Formula & Symmetry & System & Theory & Remark & Energy of substitution [eV] \\
\hline
SrCa₅Mg₄ & P4/mmm, #123 & Na dopant on a Ca site (site 2 of 3), on 1 of 20 sublattice sites & PET-MAD-S 1.6 (machine-learned potential) & - & 0.37 \\
Ti2GaN & P63/mmc & Ag substituting for Ti, 1 in 16 & r2SCAN meta-GGA & - & 3.49 \\
In₇P₂Sb₅ & P1, #1 & Ge dopant on a Sb site (site 5 of 5), on 1 of 10 sublattice sites & r2SCAN+D3(BJ)+SOC & doubtful: it includes the strain energy of another functional's geometry & 0.76 \\
Cs₂Zn₃S₄ & Ibam, #72 & Al dopant on a Zn site (site 2 of 2), on 1 of 12 sublattice sites & HSE06 hybrid DFT & - & 1.33 \\
beta′-Mg₉Si₅ & - & Pt dopant on a Si site (site 3 of 3), on 1 of 10 sublattice sites & MACE-MPA-0 (machine-learned potential) & - & -2.12 \\
SrO₆Br₂ & Cc, #9 & S dopant on an O site (site 6 of 6), on 1 of 24 sublattice sites & GGA-PBEsol & - & 1.96 \\
SrAgO₂ & P4/mmm, #123 & N dopant on an O site, on 1 of 16 sublattice sites & r2SCAN meta-GGA & - & 4.71 \\
In₄N₂PAs & P1, #1 & O dopant on a N site (site 1 of 2), on 1 of 8 sublattice sites & GGA-PBEsol & - & -2.52 \\
MgZrPtPd & F4̄3m, #216 & Zn dopant on a Mg site, on 1 of 8 sublattice sites & PET-OMat-S (machine-learned potential) & - & 0.40 \\
TaW2MoS8 & Cm & Se substituting for S (site 1 of 8), 1 in 32 & DFT-LDA & doubtful: it includes the strain energy of another functional's geometry & 0.77 \\
Al₂PAs & P6̄m2, #187 & S dopant on an As site, on 1 of 9 sublattice sites & rev-vdW-DF2 & doubtful: it includes the strain energy of another functional's geometry & -1.60 \\
rock salt ScS & Fm3̄m, #225 & Gd dopant on a Sc site, on 1 of 16 sublattice sites & MACE-MPA-0 (machine-learned potential) & - & -0.10 \\
BaW2O6 & C2/m & Cs substituting for Ba, 1 in 4 & r2SCAN meta-GGA & - & 4.46 \\
AuCu3-type ScGa₃ & - & Zn dopant on a Ga site, on 1 of 24 sublattice sites & vdW-DF2 & doubtful: it includes the strain energy of another functional's geometry & 0.04 \\
alpha-BaZrP₂O₈ & - & S dopant on an O site (site 2 of 3), on 1 of 32 sublattice sites & GGA-PBEsol & - & 2.75 \\
Ca₆In₂O & Fm3̄m, #225 & S dopant on an O site, on 1 of 4 sublattice sites & GGA-PBEsol & - & 2.61 \\